α-cristobalite SiO2(101) at a single-silanol coverage of 4.9 groups/nm², etch step (*O)SiF(CH3)2 + HF(g) + H2O(g) → *OH + H2O(g) + SiF2(CH3)2(g) (HF breaking the last Si-O back bond, with H2O as the proton's relay), A_cell = 1.63 nm² | RPBE//r2SCAN+rVV10 (remark: not checked against measurements) | simultaneous adsorption energy of both reactant molecules (below zero when bound) -0.74 eV | net energy change from isolated reactants to isolated products -0.36 eV | E(adsorbed products) − E(separated reactants) -0.70 eV | total desorption energy of the two gaseous products 0.34 eV